We ran r²SCAN+rVV10 on ZrAlNi$_6$ (space group P4/mmm, no. 123) and found that its mean atomic volume is 11.8 A^3/atom.
We ran PBEsol+SOC on Co$_6$N (space group P$\bar{3}$1m, no. 162) (ferromagnetic) and found that its DOS within ~0.2 eV of E$_F$ is 1.210 states/eV per atom, its maximum local spin moment is 1.341 Bohr magnetons and its largest orbital moment magnitude on any atom is 0.050 Bohr magnetons.
We ran MGGAC on lutetium(III) telluride (space group R$\bar{3}$m, no. 166) and found that its strong optical absorption onset E$_{onset}$ at 10 μm⁻¹ is 2.552 eV, its reflectance (589 nm) is 26.57 %, its refractive index n (λ = 589 nm) is 3.128, its 589 nm extinction coefficient is 0.014, its refractive index n (λ = 193 nm) is 1.779 and its 193 nm extinction coefficient is 1.407.
We ran MACE-MPA-0 (machine-learned potential) on TiNi3Si2 (space group P-6m2) and found that its formation energy is -0.33 eV atom⁻¹.